| compound | space group | theory | remark | result |
|---|---|---|---|---|
| K2NiO2 | I4/mmm | Boltzmann equation in r²SCAN+U | without scattering by spins | ratio of maximum to minimum directional lattice thermal conductivity at 300 K from the Boltzmann transport equation with r2SCAN+U 1.48; r2SCAN+U BTE phonon thermal conductivity κph in the direction of poorest heat conduction at 300 K 3.27 W/m-K; κl,avg at T = 300 K from r²SCAN+U 3.79 W/m-K |
| Al2V2O7 | C2/c | Boltzmann equation in r²SCAN+U | without scattering by spins | ratio of maximum to minimum directional lattice thermal conductivity at 300 K from the Boltzmann transport equation with r2SCAN+U 1.15; r2SCAN+U BTE phonon thermal conductivity κph in the direction of poorest heat conduction at 300 K 4.35 W/m-K; orientation-averaged phonon thermal conductivity at T = 300 K from r²SCAN+U Boltzmann transport calculations 4.77 W/m-K; orientationally averaged lattice contribution to the thermal conductivity for a crystallite size of 50 nm at 300 K (DFT+U, r2SCAN functional) 3.5 W/m-K |
| ScV2O6 | Cm | Boltzmann equation in r²SCAN+U | without scattering by spins | ratio of maximum to minimum directional lattice thermal conductivity at 300 K from the Boltzmann transport equation with r2SCAN+U 2.35; smallest principal value of the r2SCAN+U lattice thermal conductivity tensor at 300 K 1.52 W/m-K; orientation-averaged phonon thermal conductivity at T = 300 K from r²SCAN+U Boltzmann transport calculations 2.86 W/m-K |
| LiNi3AlO5 | C2/m | Boltzmann equation in r²SCAN+U | without scattering by spins | ratio of maximum to minimum directional lattice thermal conductivity at 300 K from the Boltzmann transport equation with r2SCAN+U 1.48; r2SCAN+U BTE phonon thermal conductivity κph in the direction of poorest heat conduction at 300 K 8.96 W/m-K; orientation-averaged phonon thermal conductivity at T = 300 K from r²SCAN+U Boltzmann transport calculations 11.14 W/m-K |